Simulation summary

GaAlSb2 [P-4m2], Y on Ga's site, an ordered alloy by HSE06 => shortest Y–Sb separation, defect charge 0 2.93 Å, Y displacement from the ideal lattice site, charge state 0 0.07 Å